Calculated properties

1. CrVWO6 in P4_2nm: r²SCAN+U volume 11 Å³ per atom
2. MoAlGe2 in P4_2/mnm: DFT-r2SCAN volume 19 Å³ per atom